* GeTeSe [C2/m], temperature: 300 K: r2SCAN+rVV10 median velocity of phonons carrying heat along the worst-conducting direction 0.92 km s⁻¹, median heat-carrier lifetime in the least thermally conductive direction 7.1 ps
* SbSiTe3 [R-3], at 300 K: r2SCAN+rVV10 median velocity of phonons carrying heat along the worst-conducting direction 0.94 km s⁻¹, median heat-carrier lifetime in the least thermally conductive direction 47 ps
* FeAsO4 [P-1], temperature: 600 K: r2SCAN+U median velocity of phonons carrying heat along the worst-conducting direction 1.7 km s⁻¹, median heat-carrier lifetime in the least thermally conductive direction 5.6 ps
* Sr2ZnBiP [P21/m], at 600 K: r2SCAN+rVV10 median velocity of phonons carrying heat along the worst-conducting direction 1.2 km s⁻¹, median heat-carrier lifetime in the least thermally conductive direction 8.7 ps
* brannerite-type MgV2O6 [C2/m], temperature: 300 K: r2SCAN+rVV10 v_median of heat carriers along the axis of largest κ 2.9 km s⁻¹, τ_median of heat carriers along the axis of largest κ 2.6 ps
* Y3SbO3 [C2/m], at 300 K: DFT (r2SCAN) v_median of heat carriers along the axis of largest κ 2.0 km s⁻¹, τ_median of heat carriers along the axis of largest κ 5.2 ps
* Sr3Fe2O4Cl2 [I4/mmm], temperature: 600 K: r2SCAN+U median velocity of phonons carrying heat along the worst-conducting direction 1.5 km s⁻¹, median heat-carrier lifetime in the least thermally conductive direction 3.4 ps
* ZrSiTe4 [Cmc2_1], temperature: 300 K: r2SCAN+rVV10 median velocity of phonons carrying heat along the worst-conducting direction 1.2 km s⁻¹, median heat-carrier lifetime in the least thermally conductive direction 82 ps
* TmCuW2O8 [P2/c], temperature: 300 K: DFT (r2SCAN) median velocity of phonons carrying heat along the worst-conducting direction 1.4 km s⁻¹, median heat-carrier lifetime in the least thermally conductive direction 4.3 ps
* Ti2TeSe6 [C2/m], temperature: 300 K: r2SCAN+rVV10 v_median of heat carriers along the axis of largest κ 2.5 km s⁻¹, τ_median of heat carriers along the axis of largest κ 27 ps
* CrSbSe4 [C2/m], temperature: 300 K: r2SCAN+rVV10 v_median of heat carriers along the axis of largest κ 2.1 km s⁻¹, τ_median of heat carriers along the axis of largest κ 23 ps
* TbOCl [P4/nmm], at 600 K: DFT (r2SCAN) v_median of heat carriers along the axis of largest κ 2.3 km s⁻¹, τ_median of heat carriers along the axis of largest κ 1.7 ps
* CaPdSeO6 [P312], at 600 K: DFT (r2SCAN) v_median of heat carriers along the axis of largest κ 2.9 km s⁻¹, τ_median of heat carriers along the axis of largest κ 5.2 ps
* shirokshinite (K0.5Na0.5MgSi2O5F), temperature: 600 K: DFT (r2SCAN) median velocity of phonons carrying heat along the worst-conducting direction 2.1 km s⁻¹, median heat-carrier lifetime in the least thermally conductive direction 3.1 ps
* AsP5 [Cm], temperature: 300 K: r2SCAN+rVV10 median velocity of phonons carrying heat along the worst-conducting direction 1.4 km s⁻¹, median heat-carrier lifetime in the least thermally conductive direction 44 ps
* Ca4NF5 [Immm], temperature: 300 K: DFT (r2SCAN) median velocity of phonons carrying heat along the worst-conducting direction 2.7 km s⁻¹, median heat-carrier lifetime in the least thermally conductive direction 4.7 ps
* ZrAsO4 [Cm], temperature: 600 K: DFT (r2SCAN) median velocity of phonons carrying heat along the worst-conducting direction 1.6 km s⁻¹, median heat-carrier lifetime in the least thermally conductive direction 3.9 ps
* Cs2LiVS4 [Fddd], temperature: 300 K: r2SCAN+rVV10 median velocity of phonons carrying heat along the worst-conducting direction 1.1 km s⁻¹, median heat-carrier lifetime in the least thermally conductive direction 5.8 ps
* ordered W0.5Mo0.5S2 [P-6m2], temperature: 600 K: r2SCAN+rVV10 v_median of heat carriers along the axis of largest κ 2.7 km s⁻¹, τ_median of heat carriers along the axis of largest κ 27 ps
* PtSe2 [R-3m], temperature: 600 K: r2SCAN+rVV10 v_median of heat carriers along the axis of largest κ 2.1 km s⁻¹, τ_median of heat carriers along the axis of largest κ 16 ps
* BiAl2Se4 [P4/nnc], temperature: 300 K: r2SCAN+rVV10 v_median of heat carriers along the axis of largest κ 1.8 km s⁻¹, τ_median of heat carriers along the axis of largest κ 26 ps
* Mn2PS6 [P-31m], temperature: 300 K: r2SCAN+rVV10 v_median of heat carriers along the axis of largest κ 3.1 km s⁻¹, τ_median of heat carriers along the axis of largest κ 16 ps
* Cu2WO4 [P-1], temperature: 300 K: DFT (r2SCAN) v_median of heat carriers along the axis of largest κ 1.3 km s⁻¹, τ_median of heat carriers along the axis of largest κ 5.3 ps
* P-Cu2WS4, temperature: 300 K: r2SCAN+rVV10 v_median of heat carriers along the axis of largest κ 2.0 km s⁻¹, τ_median of heat carriers along the axis of largest κ 22 ps
* La2Zr2O5Se2 [I4/mmm], temperature: 600 K: DFT (r2SCAN) v_median of heat carriers along the axis of largest κ 2.2 km s⁻¹, τ_median of heat carriers along the axis of largest κ 5.3 ps
* Sr2Ca2BiSbO [I4mm], at 300 K: r2SCAN+rVV10 median velocity of phonons carrying heat along the worst-conducting direction 2.1 km s⁻¹, median heat-carrier lifetime in the least thermally conductive direction 42 ps
* spinel Cu2GeO4 [I41/amd], at 300 K: DFT (r2SCAN) median velocity of phonons carrying heat along the worst-conducting direction 1.8 km s⁻¹, median heat-carrier lifetime in the least thermally conductive direction 24 ps
* RbSc5Te8 [C2/m], temperature: 600 K: r2SCAN+rVV10 v_median of heat carriers along the axis of largest κ 1.2 km s⁻¹, τ_median of heat carriers along the axis of largest κ 2.3 ps
* BaNdCuO2(BO3) [P4bm], temperature: 600 K: DFT (r2SCAN) median velocity of phonons carrying heat along the worst-conducting direction 2.2 km s⁻¹, median heat-carrier lifetime in the least thermally conductive direction 5.2 ps
* AgMgGaF6 [P-31c], at 300 K: DFT (r2SCAN) median velocity of phonons carrying heat along the worst-conducting direction 1.3 km s⁻¹, median heat-carrier lifetime in the least thermally conductive direction 4.9 ps
* BaCr(PO4)2 [C2/m], temperature: 600 K: r2SCAN+U median velocity of phonons carrying heat along the worst-conducting direction 2.0 km s⁻¹, median heat-carrier lifetime in the least thermally conductive direction 3.5 ps
* La3O4Br [Cmcm], temperature: 300 K: DFT (r2SCAN) median velocity of phonons carrying heat along the worst-conducting direction 1.5 km s⁻¹, median heat-carrier lifetime in the least thermally conductive direction 9.5 ps